Formula & Space group & Case & Functional & Theoretical E_gap [eV] \\
\hline
Ga3AlP2Sb2 & R3m & +2.4% [11-20] uniaxial strain & optB88-vdW & 0.00 \\